Crystal; Symmetry; Case; Theory; Surface energy [J/m²]
(100) La3Cu surface; Pnma, #62; film 10.5 angstroms in thickness; MACE-MPA-0 (machine-learned potential); 0.73